compound; symmetry; functional; result
Cu5ZnSi; Cmcm; DFT (r2SCAN); "plasma frequency 5.94 eV; vF,rms 9.22 ×10⁵ m/s; ρλ 13.2 ×10⁻¹⁶ Ω m²; lowest plasma frequency ωp 5.25 eV; maximum plasma frequency 6.46 eV; best-axis ρλ 11.1 ×10⁻¹⁶ Ω m²"
monoclinic Cu₂UO₂(PO₄)₂; C2/m, no. 12; DFT (r2SCAN); C46 -18.7 GPa
monoclinic yttrium gold tin telluride (YAuSnTe₃); P2₁/m, no. 11; r2SCAN+rVV10; ΔHf -0.7 eV/atom
tetragonal Cr-Pd-Pt compound CrPd₂Pt; P4/mmm, no. 123; DFT (r2SCAN); "number of electrons in occupied 3d states per Cr atom 4.8; band center ε_3d − EF of occupied Cr states -2.00 eV; number of electrons in occupied 4d states per Pd atom 9.3; band center ε_4d − EF of occupied Pd states -2.97 eV; number of electrons in occupied 5d states per Pt atom 9.0; band center ε_5d − EF of occupied Pt states -3.24 eV"